Computed values

ZnO (space group #216), temperature: 700 / Boltzmann equation in r2SCAN / r2SCAN BTE mode-averaged phonon linewidth normalized by frequency at 700 K 2.32 %